{"compound": "NaAg2AcCl6 (sodium silver actinium chloride)", "space_group": "R3", "method": "r2SCAN+rVV10", "barycentre of the filled part of the Cl 3p band referenced to the valence band edge Ev [eV]": -2.85}
{"compound": "CsAgNpCl6", "space_group": "Imma", "method": "r2SCAN+U", "barycentre of the filled part of the Np 5f band referenced to the valence band edge Ev [eV]": -1.80, "3p orbital population per Cl atom (occupied states)": 5.4, "barycentre of the filled part of the Cl 3p band referenced to the valence band edge Ev [eV]": -2.55}
{"compound": "RbAg2TaCl8 (rubidium silver tantalum chloride)", "space_group": "P-1", "method": "r2SCAN+rVV10", "barycentre of the filled part of the Cl 3p band referenced to the valence band edge Ev [eV]": -3.25}
{"compound": "KNdTe2 (potassium neodymium telluride)", "space_group": "R-3m", "method": "r2SCAN+rVV10", "barycentre of the filled part of the Te 5p band referenced to the valence band edge Ev [eV]": -1.53}
{"compound": "Li2AgNpCl8", "space_group": "P-1", "method": "r2SCAN+U", "barycentre of the filled part of the Cl 3p band referenced to the valence band edge Ev [eV]": -2.00}
{"compound": "CsRbHfCl6 (cesium rubidium hafnium chloride)", "space_group": "P-31c", "method": "r2SCAN+rVV10", "barycentre of the filled part of the Cl 3p band referenced to the valence band edge Ev [eV]": -1.18}
{"compound": "Rb3NaTl2Cl6 (rubidium sodium thallium chloride)", "space_group": "C2/m", "method": "r2SCAN+rVV10", "barycentre of the filled part of the Cl 3p band referenced to the valence band edge Ev [eV]": -1.52}
{"compound": "BaPbIn2I6", "space_group": "R3", "method": "r2SCAN+rVV10", "barycentre of the filled part of the In 5s band referenced to the valence band edge Ev [eV]": -2.82, "5p orbital population per In atom (occupied states)": 1.0, "5p orbital population per I atom (occupied states)": 5.4, "barycentre of the filled part of the I 5p band referenced to the valence band edge Ev [eV]": -2.17}
{"compound": "LiTl2AgTe2 (lithium thallium silver telluride)", "space_group": "Ibam", "method": "r2SCAN+rVV10", "barycentre of the filled part of the Te 5s band referenced to the valence band edge Ev [eV]": -10.73, "5p orbital population per Te atom (occupied states)": 4.7, "barycentre of the filled part of the Te 5p band referenced to the valence band edge Ev [eV]": -2.03}
{"compound": "Rb3SnCl6", "space_group": "P21/c", "method": "r2SCAN+rVV10", "barycentre of the filled part of the Cl 3p band referenced to the valence band edge Ev [eV]": -3.21}
{"compound": "Cs2ZrAs2 (cesium zirconium arsenide)", "space_group": "Ibam", "method": "r2SCAN+rVV10", "barycentre of the filled part of the As 4p band referenced to the valence band edge Ev [eV]": -1.61}
{"compound": "LaH2I3", "space_group": "C2/m", "method": "r2SCAN+rVV10", "barycentre of the filled part of the I 5p band referenced to the valence band edge Ev [eV]": -1.20}
{"compound": "Ag12SnTe7 (silver tin telluride)", "space_group": "R-3", "method": "r2SCAN+rVV10", "barycentre of the filled part of the Te 5s band referenced to the valence band edge Ev [eV]": -11.63, "5p orbital population per Te atom (occupied states)": 4.6, "barycentre of the filled part of the Te 5p band referenced to the valence band edge Ev [eV]": -3.07}
{"compound": "K2GeBr2Cl2", "space_group": "I4/mmm", "method": "r2SCAN+rVV10", "barycentre of the filled part of the Br 4p band referenced to the valence band edge Ev [eV]": -2.76, "3p orbital population per Cl atom (occupied states)": 5.5, "barycentre of the filled part of the Cl 3p band referenced to the valence band edge Ev [eV]": -4.19}
{"compound": "Cs3YSb2 (cesium yttrium antimonide)", "space_group": "Ibam", "method": "r2SCAN+rVV10", "barycentre of the filled part of the Sb 5p band referenced to the valence band edge Ev [eV]": -0.95}
{"compound": "K3AcSc2Te6", "space_group": "C2/m", "method": "r2SCAN+rVV10", "barycentre of the filled part of the Ac 5f band referenced to the valence band edge Ev [eV]": -2.47, "5s orbital population per Te atom (occupied states)": 1.7, "barycentre of the filled part of the Te 5s band referenced to the valence band edge Ev [eV]": -10.08, "5p orbital population per Te atom (occupied states)": 4.8, "barycentre of the filled part of the Te 5p band referenced to the valence band edge Ev [eV]": -1.68}